Calculated properties

| crystal | theory | remark | effective work function [eV] |
|---|---|---|---|
| crystalline IrNb in contact with HfSiO4, with 4.5 O/nm² at the interface | DFT (r2SCAN) | a learned potential made the glass; this method failed its lab check | 4.915 |